Simulation summary

DFT-HSE06 gives F on Se's site beside a vacancy of Se in the same plane in free-standing monolayer 2H-WSe2 (remark: the same atoms are lower as another defect; such sites, shapes and spins missed their lab check) a distance from the F atom to its nearest neighbour, W (charge -1) of 2.09 Å, a Bader charge of the F atom (charge -1) of -0.76 e, a net spin moment (charge -2) of 1 μB, a distance from the F atom to its nearest neighbour, W (charge -2) of 2.08 Å and a Bader charge of the F atom (charge -2) of -0.77 e.